First-principles data

| Formula | Symmetry | Functional | Result |
|---|---|---|---|
| hexagonal Ir3 Y2 Zr1 | P6₃/mmc | DFT-r2SCAN | field gradient Vzz (Y) 3.47 ×10²¹ V/m²; field gradient's asymmetry (Y) 0.00; field gradient Vzz (Zr) -11.9 ×10²¹ V/m²; field gradient's asymmetry (Zr) 0.00; quadrupole coupling size (Zr) 50.8 MHz; highest NQR line (Zr) 15.2 MHz |
| tetragonal Ga2 Nb1 Pt1 | P4/mmm | DFT-r2SCAN | field gradient Vzz (Nb) 1.69 ×10²¹ V/m²; field gradient's asymmetry (Nb) 0.00; quadrupole coupling size (Nb) 13.1 MHz; highest NQR line (Nb) 2.18 MHz; field gradient Vzz (Ga) 7.51 ×10²¹ V/m²; field gradient's asymmetry (Ga) 0.38 |
| monoclinic Fe1 La1 O6 Ti1 Zn1 | Pc | r²SCAN+U | field gradient Vzz (La) 11.6 ×10²¹ V/m²; field gradient's asymmetry (La) 0.59; quadrupole coupling size (La) 57.7 MHz; highest NQR line (La) 11.9 MHz; field gradient Vzz (Zn) 11.7 ×10²¹ V/m²; field gradient's asymmetry (Zn) 0.51 |
| monoclinic Ni2 Rh1 Ru1 | Cm | DFT-r2SCAN | field gradient Vzz (Ru) 1.87 ×10²¹ V/m²; field gradient's asymmetry (Ru) 0.13; quadrupole coupling size (Ru) 20.8 MHz; highest NQR line (Ru) 6.23 MHz; field gradient Vzz (Rh) 3.10 ×10²¹ V/m²; field gradient's asymmetry (Rh) 0.66 |
| orthorhombic Mg1 Nb5 Ru6 | Immm | DFT-r2SCAN | field gradient Vzz (Mg) -0.20 ×10²¹ V/m²; field gradient's asymmetry (Mg) 0.95; quadrupole coupling size (Mg) 0.971 MHz; highest NQR line (Mg) 0.259 MHz |
| YRu4As12 | Im-3 | DFT-r2SCAN | field gradient Vzz (Y) 0.00 ×10²¹ V/m²; field gradient Vzz (Ru) 7.73 ×10²¹ V/m²; field gradient's asymmetry (Ru) 0.00; quadrupole coupling size (Ru) 86.0 MHz; highest NQR line (Ru) 25.8 MHz; field gradient Vzz (As) -14.2 ×10²¹ V/m² |
| monoclinic rubidium trimolybdate (Rb₂Mo₃O₁₀) | C2/c | DFT-r2SCAN | field gradient Vzz (Rb) 2.97 ×10²¹ V/m²; field gradient's asymmetry (Rb) 0.81; quadrupole coupling size (Rb) 9.59 MHz; highest NQR line (Rb) 5.30 MHz |
| rhombohedral Al3 Co8 Fe4 Si1 | R-3m | DFT-r2SCAN | field gradient Vzz (Si) -0.62 ×10²¹ V/m²; field gradient's asymmetry (Si) 0.00 |
| Ti2Rh2Cu2InAl | P-4m2 | DFT-r2SCAN | field gradient Vzz (In) 1.01 ×10²¹ V/m²; field gradient's asymmetry (In) 0.00; quadrupole coupling size (In) 18.9 MHz; highest NQR line (In) 3.16 MHz; field gradient Vzz (Al) 0.43 ×10²¹ V/m²; field gradient's asymmetry (Al) 0.00 |
| K4ZrO4 | P-1 | DFT-r2SCAN | field gradient Vzz (Zr) -4.73 ×10²¹ V/m²; field gradient's asymmetry (Zr) 0.52; quadrupole coupling size (Zr) 20.1 MHz; highest NQR line (Zr) 5.76 MHz |
| Hf4PdZn3 | P4/mmm | DFT-r2SCAN | field gradient Vzz (Pd) -6.19 ×10²¹ V/m²; field gradient's asymmetry (Pd) 0.00; quadrupole coupling size (Pd) 98.8 MHz; highest NQR line (Pd) 29.7 MHz |
| tetragonal Ga3 Ru1 Sc4 | P4/mmm | DFT-r2SCAN | field gradient Vzz (Ru) 3.88 ×10²¹ V/m²; field gradient's asymmetry (Ru) 0.00; quadrupole coupling size (Ru) 43.2 MHz; highest NQR line (Ru) 12.9 MHz |
| tetragonal Cu1 Ga1 Pd2 | P4/mmm | DFT-r2SCAN | field gradient Vzz (Pd) -7.32 ×10²¹ V/m²; field gradient's asymmetry (Pd) 0.46; quadrupole coupling size (Pd) 117 MHz; highest NQR line (Pd) 33.8 MHz; field gradient Vzz (Cu) -3.26 ×10²¹ V/m²; field gradient's asymmetry (Cu) 0.00 |
| orthorhombic Cl7 Cs2 Mn2 | Cmmm | r²SCAN+U+rVV10 | field gradient Vzz (Cs) -0.50 ×10²¹ V/m²; field gradient's asymmetry (Cs) 0.80; quadrupole coupling size (Cs) 0.042 MHz; highest NQR line (Cs) 0.008 MHz; field gradient Vzz (Mn) -5.60 ×10²¹ V/m²; field gradient's asymmetry (Mn) 0.20 |
| ScAgAl | P63/mmc | DFT-r2SCAN | field gradient Vzz (Al) 3.76 ×10²¹ V/m²; field gradient's asymmetry (Al) 0.00; quadrupole coupling size (Al) 13.3 MHz; highest NQR line (Al) 4.00 MHz |
| Nb4Co5Sb5 | I-4 | DFT-r2SCAN | field gradient Vzz (Nb) -1.04 ×10²¹ V/m²; field gradient's asymmetry (Nb) 0.53; quadrupole coupling size (Nb) 8.08 MHz; highest NQR line (Nb) 1.32 MHz |